{"compound": "amorphous InGaZnO4 of low density (5.24 g/cm³)", "system": "O atom (bonded to 2 In and 1 Ga at 1.83 to 2.13 Å) (the higher in coupling of 2 such), defect-free, quenched sample 1", "method": "r²SCAN", "remark": "such values missed their lab check; a learned potential made the glass", "¹⁷O QCC (C_Q) [MHz]": 4.71, "electric field gradient asymmetry parameter": 0.34}